Calculated properties

crystal, symmetry, case, method, remark, result, lab value
xenotime-type lutetium arsenate, -, -, DFT-PBE, -, calculated widest gap near the Fermi level 3.869 eV; calculated gap between filled and empty levels 3.869 eV, -
W2Mo5, -, "(0001) film, about 13 Å thick ({111} on the underlying cubic axes), with Ta for the outermost Mo", DFT-PBEsol, -, density of states within about 0.2 eV of the Fermi level 0.786 states/eV per atom, -
K2TaNbO6, P4/mmm, "neutral H interstitial, 40-atom cell", DFT-r2SCAN, -, net spin moment of the cell 0.999 μB; largest spin moment on one atom 0.642 μB, -
4H-silicon carbide, -, "neutral vacancy on the carbon sublattice (V(C)) (site 1 of 2), 72 atoms per supercell", DFT-PBE, -, largest spin moment on one atom 0.098 μB, -
TaW, C2/m, "(100) surface, 16.0 Å film", PW91, -, density of states within about 0.2 eV of the Fermi level 0.808 states/eV per atom, -
Fe3Co5Pt2, P4/mmm, "Ga substituting for Fe (site 1 of 2), 16.7% Ga", DFT-PBEsol, -, density of states within about 0.4 eV of the Fermi level 0.917 states/eV per atom; spin polarisation near the Fermi level -54.98 %; net spin moment of the cell 31.85 μB; largest spin moment on one atom 2.750 μB, -
Na4Br3F, Pm-3m, -, DFT-PBE, -, density 2.946 g/cm³; mean distance to the nearest neighbour 2.912 Å; lattice constant a 5.825 Å; mean distance from F to its 6 nearest neighbours 2.912 Å; mean distance from Br to its 6 nearest neighbours 2.912 Å, -
diamond-cubic Ge, Fd-3m, "(111) surface, 16.6 Å film, hydrogen-capped", DFT-PBEsol, doubtful: it includes the strain energy of another functional's geometry, surface energy relative to the bulk and H2 molecules 0.264 J/m², -
germanium(IV) nitride, "I-43d, no. 220", -, DFT-PBE, -, lattice constant a 6.874 Å; density 5.602 g/cm³; mean distance to the nearest neighbour 1.864 Å; mean distance from Ge to its 4 nearest neighbours 1.864 Å, "Ge3N4 (rhombohedral, R-3): density 5.25 g/cm³ (pycnometry)"
Ge3Si2Sn, "Cm, no. 8", "carbon-for-germanium substitution (C(Ge)) (next to 2 Si and 2 Sn), biaxial ε_∥ = +2.4% on (001), doping level 1/15", DFT-PBE, -, lattice constant a 6.963 Å; lattice constant b 12.58 Å; lattice constant c 4.194 Å; mean distance from the doped site to its 4 nearest neighbours 2.156 Å; change in volume per atom -2.627 %, -
C3Nb2Ta (001), "Immm, no. 71", film 14.3 angstroms in thickness, DFT-PBEsol, doubtful: it includes the strain energy of another functional's geometry, surface energy 3.40 J/m², -
KCo2SbAs, I4mm, "(100) surface, 3.8 Å film", DFT-PBEsol, -, work function 4.26 eV, -
AlIn3O6, "Cm, no. 8", -, DFT-PBE, -, formation energy -1.80 eV per atom, -
BiCdClO2, -, "neutral vacancy on the cadmium sublattice (V(Cd)) in a sheet, 20 atoms per supercell", PBEsol+D3, -, calculated widest gap near the Fermi level 2.276 eV; calculated gap between filled and empty levels 0.846 eV, -
MoW (010), "Cmmm, no. 65", film 4.5 angstroms in thickness, DFT-PBE, -, mean distance to the nearest neighbour 2.587 Å; distance between the film's outermost nuclei 2.047 Å; shortest distance between two atoms 2.586 Å, -
Hg2In (100), "I4/mmm, no. 139", film 3.7 angstroms in thickness, DFT-PBEsol, -, surface energy 0.49 J/m², -